Calculated properties

GaN, nickel interstitial (Ni_i), charge +2, spin 1, about C3v symmetry, nucleus: N with 4 Ga at 1.99 to 2.01 Å and 1 Ni at 2.32 Å, 2.32 Å from the atom with the most spin, mean of 3 alike by HSE06 → principal ¹⁴N hyperfine value (smallest in size) 6.74 MHz, principal ¹⁴N hyperfine value (middle in size) 6.75 MHz, principal ¹⁴N hyperfine value (largest in size) 13.0 MHz, core-polarization part of the isotropic ¹⁴N hyperfine coupling -1.68 MHz
beta-Si3N4, silicon self-interstitial (Si_i), charge -3, spin 1/2, about C3h symmetry, nucleus: N with 3 Si at 1.74 to 1.76 Å, 3.77 Å from the atom with the most spin, mean of 6 alike by HSE06 → principal ¹⁴N hyperfine value (smallest in size) -0.18 MHz, principal ¹⁴N hyperfine value (middle in size) -0.22 MHz, principal ¹⁴N hyperfine value (largest in size) 0.55 MHz, core-polarization part of the isotropic ¹⁴N hyperfine coupling -0.17 MHz